* C10H8N2 [P21/c]: HSE06 calculated direct gap Eg^dir 4.03 eV, calculated band gap in the presence of spin-orbit coupling 4.03 eV
* ZnCs4Sb2 [R-3m]: r2SCAN+rVV10 ΔEf -0.59 eV atom⁻¹
* Cs2Se4S [P-1]: r2SCAN+rVV10 energy separation ΔE to the next valence band 0.16 eV
* HoPSeS3 [P-1]: r2SCAN+rVV10 dNN(P–S) 2.06 Å, dNN(P–Se) 2.15 Å, dNN(Ho–S) 2.78 Å
* SrMg2PtSn [I4mm], 119Sn Mössbauer spectrum: r²SCAN Sn Mössbauer shift δ (w.r.t. CaSnO3 or SnO2) 1.95 mm/s, electric quadrupole splitting at the tin nucleus -0.49 mm/s, principal component of the electric field gradient at the tin site 5.89 ×10²¹ V/m², η of the EFG at Sn 0.00
* C22H14Br2F4N6O2Zn [C2]: r2SCAN+rVV10 energy separation ΔE to the next valence band 0.01 eV
* La2CoRuSi2 [P-4m2]: r²SCAN interband ε2 at 3 eV 13, interband ε2 at 5 eV 7.7
* C14H17NO5 [P21]: r2SCAN+rVV10 convex hull distance ΔE_hull 269 meV/atom, E_coh 4.74 eV atom⁻¹, mass density 1.41 g/cm3
* Mg2IrAu [Fm-3m]: r²SCAN interband ε2 at 3 eV 9.6, interband ε2 at 5 eV 3.7
* CoVAs [P-62m]: r²SCAN magnetic moment 0.00 μB per atom
* La3Rh4Bi2Sb2 [P-3m1]: r²SCAN ħω_p 2.90 eV, rms Fermi velocity ⟨v_F²⟩^(1/2) 4.03 ×10⁵ m/s, resistivity–mean free path product (ρλ) 25.3 ×10⁻¹⁶ Ω m², minimum plasma frequency 1.70 eV, largest principal plasma frequency 3.34 eV, product of bulk resistivity and mean free path (ρ0λ) along the optimal axis 19.6 ×10⁻¹⁶ Ω m²
* Gd2Zn2SbAsO2 [P4mm]: r2SCAN shifted to the HSE06 gap long-wavelength refractive index 3.17, high-frequency dielectric constant ε∞ 10.0, refractive index at 589 nm 3.80, long-wavelength birefringence 0.135, birefringence at a wavelength of 589 nm 0.310, threshold energy for direct absorption of 1 per micrometer 1.90 eV
* orthorhombic SnLi4S4: r²SCAN energy separation ΔE to the next valence band 0.00 eV
* RbCuFeP2O8 [P21/c]: r2SCAN+U average electron effective mass 41.00 mₑ
* CoFe3P4 [Pm]: r²SCAN mean atoms-in-molecules (AIM) charge on Fe 0.41 e, mean atoms-in-molecules (AIM) charge on Co 0.22 e, mean atoms-in-molecules (AIM) charge on P -0.36 e
* Cs3Ta(O2)4 [I-42m]: r²SCAN mean atoms-in-molecules (AIM) charge on Cs 0.90 e, mean atoms-in-molecules (AIM) charge on Ta 2.92 e, mean atoms-in-molecules (AIM) charge on O -0.70 e
* SnPt2Sc [Pmmn]: r²SCAN bare intraband plasma frequency ħω_p 4.51 eV, lowest principal unscreened plasma frequency 3.25 eV, lowest-energy plasmon 12.79 eV, αs (opaque sample) 43 %, T_vis of a 10 nm film 28 %, spectral width of the indefinite-permittivity range 0.00 eV
* IrNiTa2 [P4/mmm]: r²SCAN interband ε2 at 3 eV 17, interband ε2 at 5 eV 12
* Pd8SnBi2 [Immm], 119Sn Mössbauer spectrum: r²SCAN Sn Mössbauer shift δ (w.r.t. CaSnO3 or SnO2) 1.48 mm/s, electric quadrupole splitting at the tin nucleus 0.30 mm/s, principal component of the electric field gradient at the tin site -3.36 ×10²¹ V/m², η of the EFG at Sn 0.70
* PaK7P4 [Pmn21]: r2SCAN+rVV10 dNN(Pa–P) 2.62 Å, dNN(K–P) 3.15 Å, nearest-neighbour K–K distance 3.28 Å
* Al2Zn9Ba3 [Immm]: r²SCAN ħω_p 3.10 eV, rms Fermi velocity ⟨v_F²⟩^(1/2) 4.47 ×10⁵ m/s, resistivity–mean free path product (ρλ) 25.7 ×10⁻¹⁶ Ω m², minimum plasma frequency 2.59 eV, largest principal plasma frequency 3.68 eV, product of bulk resistivity and mean free path (ρ0λ) along the optimal axis 19.9 ×10⁻¹⁶ Ω m²
* Zr2Li6O7 [C2/c]: r²SCAN pressure derivative of the band gap 0.2 meV/GPa, calculated dE_g/d ln V -0.02 eV, calculated volume deformation potential of the minimum direct band gap 0.16 eV, modulus of hydrostatic compression 117 GPa
* UNa3Se4 [Cmmm]: r2SCAN+rVV10 shifted to the HSE06 gap refractive index for 589 nm light polarised parallel to the a-axis 2.48, b-axis refractive index at 589 nm 2.89, RI at 589 nm (along c) 2.87
* AgPt4Ca5 [P4/mmm]: r²SCAN ratio of absorption cross-section to particle volume for a small sphere suspended in water at wavelengths of 400 to 700 nm 32 μm²/μm³, ratio of absorption cross-section to particle volume for a small sphere suspended in water at wavelengths of 700 to 1350 nm 3.0 μm²/μm³
* Al3La8Ge9 [C2/m]: r²SCAN mean atoms-in-molecules (AIM) charge on La 1.34 e, mean atoms-in-molecules (AIM) charge on Al 0.40 e, mean atoms-in-molecules (AIM) charge on Ge -1.33 e
* AuLa5Te4 [I4/m]: HSE06 calculated band gap Eg 0.00 eV
* SrAuSbSe3 [P21/m]: r2SCAN+rVV10 optical reflectivity R at 450 nm 40 %, optical reflectivity R at 550 nm 38 %, optical reflectivity R at 633 nm 36 %, optical reflectivity R at 650 nm 36 %
* MnN2Br2 [C2/m]: HSE06 calculated direct gap Eg^dir 4.70 eV
* MnTl2Sb2S6 [C2/m]: r2SCAN+rVV10 principal component of the electric field gradient at the thallium site -11.3 ×10²¹ V/m², η of the EFG at Tl 0.16, principal component of the electric field gradient at the manganese site -0.78 ×10²¹ V/m², η of the EFG at Mn 0.27, Mn NQCC (absolute value) 6.22 MHz, maximum manganese nuclear quadrupole resonance (NQR) frequency 1.84 MHz
* Rb4LiAg3F12 [Im-3m]: r²SCAN ΔEf -2.22 eV atom⁻¹
* Zn2SiO4-II: r2SCAN shifted to the HSE06 gap threshold energy for direct absorption of 1 per micrometer 4.99 eV, calculated absorption onset energy minus bandgap 0.25 eV, threshold energy for direct absorption of 10 per micrometer 5.87 eV, direct absorption coefficient at 589 nm 0.00 per μm, η_max of an ideal 0.5 μm thick solar cell (direct transitions only) 0.0 %
* LaAu3Sn2 [Immm]: r²SCAN mean atoms-in-molecules (AIM) basin volume for La 21.4 Å^3, mean atoms-in-molecules (AIM) basin volume for Au 25.1 Å^3, mean atoms-in-molecules (AIM) basin volume for Sn 22.2 Å^3